First-principles data

When the (10-1) surface of Sr2LuTaN4 in P2/c is calculated with r²SCAN, the surface energy is 0.67 J/m².
We ran Boltzmann transport with scattering in proportion to the density of states (r2SCAN's bands fitted to HSE06's, with spin-orbit coupling) on AgCuHgSnTe$_4$ in I$\bar{4}$, tetragonal and found that its Seebeck coefficient without doping at 300 K, with scattering in proportion to the density of states is -168 μV/K, its Seebeck coefficient with 10²⁰ electrons per cm³ at 300 K, with scattering in proportion to the density of states is -15 μV/K and its Seebeck coefficient with 10²⁰ holes per cm³ at 300 K, with scattering in proportion to the density of states is 47 μV/K.
We ran r2SCAN+rVV10 on CdZn2As2 in I41/acd and found that its shear modulus is 25 GPa and its Young's modulus is 66 GPa.
When CaBi$_3$Ge$_3$As$_5$O$_{24}$ in P3, trigonal is calculated with r²SCAN, the shear modulus is 74 GPa and the Young's modulus is 191 GPa.